Calculated properties

formula, system, method, result
polar orthorhombic (Pca21) HfO2 with Ba on 6.25% of the cation sites and compensating vacancies on 3.12% of the O sites, "clamped to the polar phase's (111) plane at 0% biaxial strain, in its own lowest orientation, one quasi-random Hf30Ba2O62 cell", r2SCAN+rVV10, "volume/cation 33.73 Å³; σin-plane, mean (+ tensile, − compressive) -0.2 GPa"
wz-GaN with a cation-site In concentration of 8.33%, "(0001) layer under equibiaxial strain of -2%, one Ga₄₄In₄N₄₈ special quasi-random cell, domain-wall-free polarity inversion through the h-BN-like layered structure", r2SCAN+rVV10, transition-state cell volume normalized per cation site 23.91 Å³; lattice parameter ratio c/a of the transition-state structure 1.779; calculated band gap (at the transition state) 2.14 eV